| formula | space group | system | theory | remark | Fermi contact hyperfine constant of ⁷⁵As [MHz] | ⁷⁵As anisotropic HFCC (A∥ − A_iso)/2 [MHz] |
|---|---|---|---|---|---|---|
| zinc-blende GaAs | F-43m | Ga on As's site next to a vacancy of As, charge 0, spin 1/2, about C1 symmetry, nucleus: As with 4 Ga at 2.45 to 2.50 Å, 4.12 Å from the atom with the most spin | DFT-HSE06 | the isotropic part lacks core polarization; in a test radical the isotropic part was over 25% off the all-electron value | 65.7 | 22.6 |